First-principles data

Ni2TiO4 (No. 227), (311) face / r2SCAN+U (remark: may be polar) / surface energy γ 1.93 J m-2